[DFT (LDA)] Na₂Sb₂TeSe₃ (space group No. 1): average electron effective mass = 0.22 m_e
[DFT-HSE06] CuMgRbTe₂ (space group No. 119), +1% uniaxial strain along [110]: average electron effective mass = 0.19 m_e